Calculated properties

PBE gives Mg4Cd2In2Te [I4/mmm] a formation energy of -0.1 eV per atom.